Computed values

According to PBEsol, Na2SnCl5F in Cm (remark: doubtful: the cell and its end members may not have kept one structure) has a formation energy referenced to the P-31m phases of Na2SnF6 and Na2SnCl6 of 6.039 meV atom⁻¹.